Calculated properties

manganese telluride (Cmcm, #63) | rev-vdW-DF2 | total magnetic moment per atom 0.00 μB/atom
MnHg₂TeO₆ (P-1, #2) | DFT-r2SCAN | total magnetic moment per atom 0.00 μB/atom
TiVO₄ (I-4m2, #119), -3% equibiaxial strain in (110), other strain components zero | DFT-PBE | total magnetic moment per atom 0.16 μB/atom
Ru₂CoNi (Pmm2, #25) | WC | total magnetic moment per atom 0.41 μB/atom
Li2NiMn3O8 (R-3m) | DFT (LDA) (remark: not the ground state) | total magnetic moment per atom 0.67 μB/atom; vs expt.: LiNi0.5Mn1.5O4 (alloy, spinel): saturation moment per atom = 0.469 μB (4.2 K)
AuNiF3 (R-3) | DFT-r2SCAN | total magnetic moment per atom 0.40 μB/atom
OsCo (Pm-3m, #221), lattice fixed to that of FeCo | SCAN | total magnetic moment per atom 0.90 μB/atom
L10 NiFe (P4/mmm, #123), ε_biax = +1% in the (001) plane | DFT-PBEsol | total magnetic moment per atom 1.60 μB/atom; vs expt.: unstrained Fe0.5Ni0.5 (alloy, Fm-3m): saturation moment per atom = 1.56 μB (single crystal, 300 K, disordered, volume magnetization)
Na₄CuPdF₈ (P-1, #2), ε_biax = -1.2% in the (001) plane | DFT-HSE06 | total magnetic moment per atom 0.07 μB/atom
VSnS₂Se₂ (P3m1, #156), ε_biax = -0.8% in the (0001) plane | r2SCAN+rVV10 | total magnetic moment per atom 0.17 μB/atom
La₇Fe₂Zn (P4/mbm, #127) | DFT-PBE | total magnetic moment per atom 0.04 μB/atom
CoCl2, sheet, +3.6% biaxial strain in its plane | DFT-PBE | total magnetic moment per atom 1.00 μB/atom
BaLuMn2O5 (P4/nmm) | PBE+U | total magnetic moment per atom 0.00 μB/atom
Ca₂V₂O₅ (Pbam, #55), under uniaxial strain of -2.4% in the [100] direction | DFT-PBE (remark: not the ground state) | total magnetic moment per atom 0.38 μB/atom
YErV2O8 (I-4), +3% biaxial strain in the (001) plane | TPSS | total magnetic moment per atom 0.25 μB/atom
La2RuMnO6 (Fm-3m) | DFT-r2SCAN | total magnetic moment per atom 0.41 μB/atom
TiTa₂NbCo₈ (R3m, #160) | DFT (LDA) | total magnetic moment per atom 0.00 μB/atom
NiSb₂O₄ (P4₂/mbc, #135) | DFT-r2SCAN (remark: not the ground state) | total magnetic moment per atom 0.29 μB/atom
nickel phosphorus triselenide (R3, #146), ε_biax = +1.5% in the (0001) plane | rev-vdW-DF2 | total magnetic moment per atom 0.00 μB/atom
Ta₆V₃Fe₃B₂ (Imm2, #44) | DFT-PBE | total magnetic moment per atom 0.06 μB/atom
chromium sulfide bromide, free-standing 2D crystal, uniaxial strain of -1.2% in the sheet plane, transverse to the shortest primitive vector | DFT-r2SCAN | total magnetic moment per atom 1.00 μB/atom
SrCa₂Fe₆As₆ (C2/m, #12) | DFT-PBE | total magnetic moment per atom 0.00 μB/atom
CdMn2O4 (Fddd) | DFT-PBE | total magnetic moment per atom 0.00 μB/atom
L10 MnIr | DFT (LDA) | total magnetic moment per atom 0.00 μB/atom